amorphous SiO₂ film surface with an areal OH density of 4.1/nm², reaction Ru(tmm)(CO)3 → Ru(tmm)(CO)2* + CO (Ru(tmm)(CO)3 = tricarbonyl(trimethylenemethane)ruthenium) at a full inhibitor layer of benzotriazole (bound by benzotriazole + OH* → C6H4N3* + H2O; 2.1 per nm²), 1.45 nm² periodic slab model by r²SCAN+rVV10 (remark: an unconfirmed saddle; one patch of a glass that a learned potential made; the slab has a lower form) -> reacting Ru-O distance at the transition state 2.81 Å, reacting Ru-C distance at the transition state 3.00 Å
aqueous cleavage of the P-O bond of PO(OH)2-OSi(OH)3 (a cluster model of phosphosilicate glass) by F⁻, 3 further explicit waters, etchant at 1 mol/L, an alternative to the lowest path found, dissociative path by PBE0-D3(BJ)/SMD//B3LYP-D4 (remark: this method missed its lab check; rough, as a constrained structure stands in for a saddle) -> Gibbs energy barrier at 25 °C (largest rise from the reactants or any minimum reached first) 150.8 kJ/mol
β-Si₃N₄(0001) with 6.0 × 10¹⁴ OH/cm² and 6.0 × 10¹⁴ NH/cm², etch step (*N)2(*NH)Si(OH) + HF(g) → (*N)2SiF(OH)···*NH2 (HF adding across the Si-N back bond (to *NH)), lateral cell size: 1.50 nm² by transition-state theory on rev-vdW-DF2//r²SCAN+rVV10 (remark: r2SCAN+rVV10 missed its lab check on barriers; the surface is metastable, as it has a lower form) -> log10 of the rate of crossing the barrier in s⁻¹ (from the gas at 1 Torr, per free site, 25 °C) -8.1, log10 of the rate of crossing the barrier in s⁻¹ (from the gas at 1 Torr, per free site, 250 °C) -3.7, log10 of the rate of crossing the barrier in s⁻¹ (from the gas at 1 Torr, per free site, 600 °C) -1.3, log10 of the rate constant of crossing the barrier in s⁻¹ (from the adsorbed state, 25 °C) -6.5, log10 of the rate constant of crossing the barrier in s⁻¹ (from the adsorbed state, 250 °C) 1.6, log10 of the rate constant of crossing the barrier in s⁻¹ (from the adsorbed state, 600 °C) 5.8
dissociative electron attachment to gas-phase IrOF₂ yielding IrF₂⁻ + O by PBE0-D3(BJ)//ωB97X-D3(BJ) (remark: not checked against measurements) -> thermochemical threshold energy at 0 K 1.56 eV